| compound | space group | functional | remark | ΔE_mix vs. P-62m AlB5N6 and P-62m ScB5N6 [meV atom⁻¹] |
|---|---|---|---|---|
| AlB10N12Sc | No. 44 | PBE+D3(BJ) | doubtful: the cell and its end members may not have kept one structure | 16.56 |